{"formula": "ZnCdSeTe", "sg": "P3m1, #156", "case": "+2% biaxial strain parallel to (112̄0), zero out-of-plane strain", "xc": "Stillinger-Weber (force field)", "elastic strain energy [meV per atom]": 8.768, "avg. in-plane stress (+ = tension) [GPa]": 2.423}
{"formula": "bismuthyl iodide (BiOI)", "case": "two-dimensional structure, +3% uniaxial strain along the shortest lattice vector", "xc": "DFT (LDA)", "elastic strain energy [meV per atom]": 5.710, "σ_2D (uniaxial, tensile positive) [N/m]": 2.324}